Relaxed structures from a DFT study of interstitial H near the interface of HfO2 on GaN(0001)

They can include metastable forms and reference structures, such as a clean host or a free molecule. Learned potentials proposed many of the starting structures, and made any amorphous part.

A periodic cell (Ga150H9Hf72N150O146, net moment 1 μB), relaxed in HSE06:
527
Lattice="11.037 11.47 0 -11.92 11.47 0 0.3635 -0.1144 23.3649" pbc="T T T"
N -2.548 2.605 0.065
N 2.555 3.987 0.111
N -0.516 4.727 0.141
N 4.888 6.388 0.124
N -1.225 7.878 0.111
N -10.487 10.26 0.119
N 0.996 10.259 0.118
N -5.201 11.893 0.088
N 6.28 11.898 0.084
N -2.979 14.071 0.09
N -6.15 14.852 0.077
N 5.328 14.874 0.077
N -1.661 19.338 0.094
N 0.564 1.6 0.169
N -6.606 6.406 0.162
N 1.837 7.028 0.164
N -4.475 8.64 0.228
N 7.003 8.634 0.208
N 4.167 9.348 0.21
N -7.318 9.352 0.242
N 0.149 13.077 0.175
N 2.13 15.461 0.167
N -0.95 16.19 0.183
N 1.405 18.511 0.198
N -3.477 5.647 0.28
N -2.145 10.932 0.338
N 9.327 10.931 0.32
N 3.217 12.463 0.327
N -3.911 17.105 0.271
N -8.259 12.455 0.354
Ga 4.364 4.573 0.719
Ga 0.557 8.437 0.715
Ga -2.654 9.082 0.742
Ga 0.108 19.907 0.715
Ga -3.094 20.546 0.711
Ga -0.764 2.918 0.805
Ga -3.936 3.799 0.781
Ga 1.248 5.264 0.806
Ga -1.651 6.113 0.83
Ga 5.84 10.08 0.84
Ga -8.689 10.607 0.774
Ga 2.798 10.603 0.755
Ga -3.436 12.316 0.792
Ga 8.041 12.32 0.793
Ga -1.195 14.382 0.824
Ga -4.378 15.258 0.781
Ga 3.927 16.055 0.752
Ga 0.81 16.741 0.83
Ga -2.088 17.581 0.833
Ga 3.557 7.616 0.898
Ga -5.633 10.088 0.861
Ga -6.534 13.1 0.864
Ga 4.946 13.11 0.854
Ga -9.68 13.678 0.887
Ga 1.812 13.682 0.919
Ga -5.286 18.327 0.949
Ga 3.107 19.09 0.949
Ga -4.846 6.865 0.968
Ga -11.82 11.395 0.979
Ga -0.327 11.397 0.981
N 4.441 4.577 2.713
N 0.51 8.396 2.714
N -2.596 9.135 2.739
N -4.347 15.286 2.75
N 4.005 16.05 2.742
N 0.069 19.866 2.714
N -3.039 20.61 2.713
N -0.81 3.004 2.781
N -3.908 3.82 2.755
N 1.349 5.318 2.766
N -1.706 6.102 2.786
N 3.576 7.626 2.82
N -5.652 9.977 2.808
N 5.825 9.982 2.793
N -8.751 10.67 2.76
N 2.732 10.675 2.753
N -3.452 12.231 2.754
N 8.023 12.238 2.754
N -6.544 13.011 2.795
N 4.934 13.018 2.79
N -9.655 13.727 2.82
N 1.832 13.726 2.845
N -1.241 14.468 2.793
N 0.913 16.791 2.786
N -2.146 17.575 2.784
N -5.257 18.329 2.847
N -4.813 6.857 2.868
N -0.372 11.42 2.879
N 3.136 19.095 2.859
N -0.821 22.888 2.873
Ga 0.5 1.749 3.449
Ga -2.585 2.541 3.413
Ga 2.695 4.058 3.39
Ga -0.401 4.801 3.414
Ga -3.46 5.587 3.447
Ga 4.886 6.337 3.422
Ga 1.794 7.109 3.396
Ga -1.254 7.892 3.392
Ga -4.347 8.667 3.427
Ga 7.131 8.67 3.404
Ga -7.423 9.427 3.416
Ga 4.057 9.424 3.401
Ga -10.501 10.144 3.421
Ga 0.983 10.143 3.423
Ga -2.165 10.914 3.412
Ga 9.305 10.914 3.406
Ga -5.208 11.747 3.427
Ga 6.265 11.75 3.426
Ga -8.313 12.452 3.402
Ga 3.173 12.451 3.418
Ga -3.019 14.005 3.404
Ga -6.125 14.806 3.385
Ga 5.356 14.806 3.405
Ga 2.255 15.532 3.415
Ga -0.84 16.271 3.415
Ga -3.903 17.059 3.424
Ga 1.348 18.577 3.416
Ga -1.701 19.369 3.379
Ga 0.066 13.217 3.468
Ga 4.45 17.805 3.454
N 2.714 4.055 5.344
N -6.111 14.777 5.337
N -1.71 19.359 5.343
N 0.499 1.753 5.386
N -0.388 4.812 5.382
N -3.466 5.59 5.402
N 4.909 6.354 5.365
N 1.812 7.115 5.357
N -1.265 7.876 5.365
N -4.348 8.644 5.384
N 7.13 8.651 5.36
N -7.432 9.406 5.365
N 4.047 9.405 5.357
N 0.954 10.15 5.379
N -2.151 10.921 5.366
N 9.32 10.928 5.359
N -5.216 11.709 5.366
N 6.257 11.715 5.37
N -8.317 12.455 5.35
N 3.168 12.459 5.37
N 0.063 13.225 5.404
N -3.02 13.993 5.364
N 8.444 14.002 5.377
N 5.367 14.781 5.36
N 2.267 15.53 5.369
N -0.83 16.285 5.375
N -3.911 17.062 5.37
N 4.473 17.819 5.395
N 1.369 18.578 5.373
N 0.512 21.627 5.37
Ga 2.276 2.263 5.967
Ga -0.823 3.023 6.012
Ga 4.481 4.57 5.973
Ga 1.393 5.327 5.979
Ga -1.7 6.099 6.03
Ga -4.801 6.867 6.034
Ga 6.678 6.871 5.995
Ga 3.581 7.627 5.99
Ga 0.489 8.374 6.026
Ga -2.584 9.146 6.027
Ga 8.889 9.151 6.016
Ga -5.674 9.924 5.998
Ga 5.808 9.923 5.993
Ga -8.759 10.671 5.993
Ga 2.721 10.671 5.994
Ga -0.381 11.43 5.995
Ga 11.092 11.429 5.986
Ga -3.456 12.206 6.006
Ga 8.019 12.209 6.012
Ga -6.548 12.981 5.959
Ga 4.935 12.991 5.99
Ga 1.838 13.74 5.994
Ga -1.26 14.505 6.019
Ga -4.342 15.273 5.982
Ga 7.125 15.279 6.032
Ga 4.032 16.035 6.006
Ga 0.936 16.793 6.012
Ga -2.144 17.578 5.995
Ga 3.141 19.098 5.999
Ga 0.045 19.851 6.006
N 2.281 2.256 7.911
N 4.505 4.568 7.911
N 1.419 5.321 7.934
N -5.687 9.92 7.941
N 5.801 9.915 7.941
N -8.767 10.665 7.938
N 2.711 10.665 7.938
N -0.382 11.44 7.945
N 11.092 11.434 7.936
N -6.537 12.964 7.896
N 4.948 12.984 7.934
N 1.841 13.738 7.939
N -4.327 15.268 7.931
N 4.041 16.032 7.942
N -2.153 17.578 7.95
N -0.812 3.006 7.973
N -1.691 6.077 8.01
N -4.808 6.87 7.999
N 6.673 6.875 7.954
N 3.576 7.621 7.952
N 0.47 8.364 7.993
N -2.585 9.148 7.985
N 8.888 9.157 7.973
N -3.454 12.189 7.957
N 8.024 12.197 7.966
N -1.251 14.501 7.981
N 7.129 15.282 7.999
N 0.94 16.789 7.974
N 3.139 19.094 7.952
N 0.031 19.849 7.953
Ga 2.756 4.028 8.521
Ga -0.336 4.794 8.545
Ga -8.299 12.457 8.523
Ga 3.179 12.459 8.529
Ga -6.102 14.741 8.514
Ga 0.539 1.721 8.576
Ga -3.471 5.607 8.644
Ga 4.907 6.35 8.579
Ga 1.818 7.107 8.595
Ga -4.364 8.678 8.615
Ga 7.123 8.66 8.619
Ga -7.439 9.401 8.594
Ga 4.044 9.403 8.58
Ga 0.935 10.168 8.567
Ga -2.124 10.929 8.631
Ga 9.35 10.927 8.634
Ga -5.231 11.691 8.573
Ga 6.25 11.689 8.581
Ga 0.088 13.211 8.583
Ga -3.024 13.971 8.565
Ga 8.444 13.978 8.587
Ga 5.342 14.765 8.61
Ga 2.295 15.517 8.585
Ga -0.844 16.308 8.598
Ga -3.919 17.066 8.568
Ga 4.437 17.805 8.606
Ga 1.37 18.593 8.575
Ga -1.728 19.349 8.636
Ga 0.494 21.635 8.556
Ga -1.302 7.863 8.683
N -8.266 12.449 10.442
N 3.208 12.449 10.444
N -6.072 14.714 10.434
N 0.594 1.683 10.548
N 2.859 3.979 10.454
N -0.082 4.59 10.48
N 4.879 6.347 10.547
N 4.034 9.403 10.532
N 0.927 10.169 10.501
N -5.22 11.686 10.516
N 6.263 11.672 10.524
N -3.02 13.955 10.532
N 2.322 15.506 10.527
N -3.949 17.061 10.516
N 1.336 18.599 10.521
N 0.494 21.633 10.488
N -3.58 5.645 10.61
N 1.791 7.094 10.584
N -4.393 8.725 10.558
N 7.111 8.671 10.57
N -7.452 9.404 10.556
N 9.372 10.937 10.601
N -2.104 10.974 10.596
N 0.117 13.215 10.55
N 8.441 13.972 10.563
N 5.33 14.762 10.559
N -0.871 16.311 10.57
N 4.362 17.8 10.563
N -1.743 19.348 10.598
N -1.36 7.933 10.655
H -0.689 5.265 10.973
Ga -1.24 14.494 11.046
Ga -4.351 15.254 11.031
Ga -0.779 2.906 11.06
Ga 1.622 5.235 11.113
Ga 6.665 6.89 11.13
Ga -4.942 6.967 11.077
Ga 0.441 8.422 11.135
Ga -8.781 10.701 11.072
Ga 2.703 10.696 11.068
Ga -6.525 12.968 11.138
Ga -9.533 13.702 11.11
Ga 1.927 13.716 11.089
Ga 7.09 15.276 11.1
Ga -7.336 15.98 11.108
Ga 0.954 16.76 11.064
Ga 0.025 19.892 11.123
Ga 3.568 7.651 11.172
Ga 5.773 9.933 11.242
Ga 7.997 12.145 11.173
Ga -3.487 12.168 11.155
Ga 4.95 12.954 11.15
Ga 3.078 19.112 11.176
Ga 8.869 9.155 11.325
Ga -2.653 9.25 11.323
Ga -5.726 9.974 11.263
Ga -0.332 11.438 11.263
Ga 11.148 11.398 11.251
Ga -2.222 17.579 11.279
Ga 4.028 16.018 11.351
Ga -2.088 6.37 11.664
O 1.209 16.794 12.84
O -0.87 2.779 12.916
O 2.111 5.24 12.932
O -5.244 7.094 12.9
H -2.701 9.273 12.885
H 8.823 9.262 12.883
O 2.568 10.908 12.867
O -8.974 10.989 12.86
O -6.582 12.788 12.937
O 2.071 13.603 12.942
O -1.304 14.234 12.9
O -4.388 15.131 12.893
O -7.086 15.689 12.938
O 2.503 2.341 13
O 6.417 6.868 12.975
O 0.621 8.599 13
O 4.972 12.732 12.952
O 7.097 15.214 12.969
O 0.213 20.066 12.999
O 3.396 7.838 13.06
O 5.682 9.901 13.102
O -5.829 10.027 13.13
O -11.576 11.514 13.12
O -0.086 11.491 13.139
O -3.607 12.085 13.084
O 7.875 12.121 13.096
O -2.639 17.685 13.063
O 2.923 19.277 13.074
O 4.35 15.987 13.226
O -2.825 6.315 13.401
Hf 1.549 7.017 13.862
Hf 0.321 13.404 13.912
Hf -3.075 13.93 13.886
Hf 8.382 13.977 13.926
Hf 1.107 18.43 13.854
Hf 0.702 1.882 13.977
Hf -4.751 5.441 14.013
Hf -7.996 12.276 14.14
Hf 3.499 12.269 14.104
Hf -5.438 16.543 14.078
Hf 5.139 7.995 14.174
Hf -6.438 8.237 14.202
Hf 3.391 4.324 14.341
Hf -10.231 10.143 14.348
Hf 1.251 10.171 14.336
O -0.065 5.96 14.626
O 4.726 6.014 14.612
Hf 6.895 11.029 14.564
Hf -4.553 11.104 14.645
O -0.486 17.484 14.786
O -6.385 6.351 14.889
O -4.689 9.027 14.998
O 6.788 8.985 14.983
O -3.012 15.572 15.024
Hf -2.487 17.65 15.005
O -2.441 4.128 15.097
O -8.327 10.404 15.127
O 1.516 3.389 15.156
Hf -1.968 6.233 15.216
O 3.116 10.447 15.168
O -10.018 12.243 15.155
O 1.494 12.266 15.156
O 0.977 14.744 15.229
Hf 3.622 16.051 15.202
O -1.009 1.796 15.342
O 2.418 5.89 15.391
O -1.499 13.288 15.356
O 2.072 17.422 15.402
O 1.456 8.263 15.453
O 5.211 11.785 15.54
O -6.335 11.86 15.539
O -4.171 13.162 15.502
O 3.709 13.904 15.529
O -7.94 13.97 15.46
O 0.998 19.74 15.539
O 7.352 13.246 15.575
O -4.497 17.779 15.574
O 5.599 15.631 15.722
O -3.929 6.381 15.801
O -0.093 10.194 15.842
O -5.911 15.545 15.756
O -0.62 21.612 15.769
O -2.928 10.682 15.9
O 8.506 10.702 15.868
O 4.286 8.337 16.109
O -7.24 8.432 16.23
O -2.256 19.388 16.237
Hf 0.719 4.895 16.307
O -1.758 7.968 16.34
Hf 0.298 16.335 16.257
Hf -3.72 8.77 16.702
Hf 7.808 8.812 16.67
Hf -1.239 11.649 16.666
Hf 10.261 11.618 16.662
Hf 5.621 13.627 16.716
Hf -5.924 13.69 16.682
Hf 4.216 10.331 16.85
O -1.98 16.699 16.825
Hf -2.118 3.119 16.927
O -1.431 5.232 16.941
Hf -7.256 10.433 16.875
Hf 2.078 13.527 16.895
Hf -2.566 14.599 16.872
Hf 2.976 7.076 16.999
Hf -9.429 13.654 17.028
Hf 2.448 18.659 17.043
O 2.123 15.635 17.118
Hf 0.062 8.622 17.217
O 6.23 10.08 17.2
O -5.225 10.158 17.162
O 4.076 17.093 17.172
Hf -0.465 20.02 17.153
O 2.44 4.342 17.333
O 4.647 5.832 17.316
O 0.762 6.579 17.443
Hf -5.242 16.918 17.413
O -0.04 3.452 17.467
Hf -4.862 5.464 17.468
O 0.316 17.971 17.497
O 0.852 1.113 17.57
O 0.416 12.694 17.599
O -4.399 14.9 17.564
O 7.069 14.977 17.597
O -0.563 15.121 17.624
O 3.113 11.898 17.711
O -8.4 11.972 17.716
O 6.894 7.47 17.93
O 2.112 8.885 17.862
O -4.755 7.505 18.001
O -2.11 12.931 18.028
O 9.342 12.888 18.031
O 1.523 20.334 17.962
O -7.521 14.267 18.11
O -0.859 10.223 18.194
O 3.94 14.183 18.18
O -1.297 21.643 18.166
O -5.84 12.35 18.327
O 5.736 12.361 18.332
O -3.297 9.517 18.689
O 8.226 9.52 18.68
Hf 3.824 4.699 18.802
O -3.04 5.921 18.805
Hf 3.248 16.061 18.833
Hf -1.527 17.062 18.795
O -3.502 17.25 18.788
Hf -1.071 5.73 18.896
O -7.066 9.856 18.861
O 4.426 9.907 18.902
O 2.636 18.098 19.045
O 3.054 6.692 19.075
O -0.78 7.714 19.145
O -1.413 19.083 19.098
Hf 0.043 2.244 19.16
Hf 6.428 10.52 19.187
Hf -5.1 10.559 19.186
Hf -0.383 13.79 19.206
O -6.061 16.295 19.247
O 2.069 2.793 19.321
O 5.31 16.328 19.258
O 1.551 14.665 19.404
O -1.361 3.782 19.559
Hf 3.948 12.497 19.608
Hf -7.584 12.583 19.625
Hf 2.889 8.89 19.731
O -1.852 15.211 19.652
Hf -3.985 19.01 19.733
Hf -3.69 7.601 19.788
Hf -8.629 8.931 19.76
Hf 9.687 10.438 19.94
Hf -1.822 10.475 19.941
O -0.053 0.547 20.299
O -0.477 12.033 20.271
O 6.468 8.881 20.446
O -9.087 10.728 20.397
O 2.387 10.669 20.425
O -3.552 11.633 20.416
O 7.968 11.613 20.431
O -5.064 8.965 20.528
O -6.19 11.53 20.747
O 5.138 13.923 20.706
O -6.362 13.953 20.692
O 1.326 5.151 20.833
O 5.35 11.498 20.76
O 1.411 7.926 20.918
O 0.966 19.37 20.889
O 3.884 4.676 20.95
O -2.416 8.699 20.952
O 3.407 16.145 21
O -1.93 17.388 21.049
O -2.834 20.174 20.985
O -1.418 5.931 21.055
O -7.461 7.923 21.122
O 4.04 7.882 21.115
O 0.809 16.684 21.082
O -4.657 6.443 21.212
O 2.447 13.002 21.151
O 7.498 14.906 21.243
Hf 5.666 15.831 21.159
Hf -5.774 15.856 21.156
O -5.029 17.899 21.192
O -0.719 21.307 21.225
O 0.144 2.842 21.266
Hf -0.594 7.854 21.309
O -0.338 9.89 21.275
O -8.985 12.975 21.304
O -0.318 14.293 21.318
O -3.993 14.871 21.277
Hf -1.037 19.25 21.283
Hf 2.09 3.347 21.436
Hf 2.658 6.427 21.471
Hf -4.81 12.806 21.5
Hf 6.713 12.795 21.496
Hf 1.609 14.851 21.517
Hf 2.236 17.907 21.522
Hf -1.491 3.948 21.633
Hf -10.477 11.41 21.614
Hf 1.009 11.426 21.596
Hf -1.948 15.421 21.68
Hf -5.735 8.035 22.136
Hf 5.797 8.005 22.076
H -3.656 17.234 22.648
H -3.23 5.764 22.656
H -1.673 10.806 22.694
H 9.785 10.828 22.675
H -7.945 12.444 22.703
H 3.541 12.458 22.677
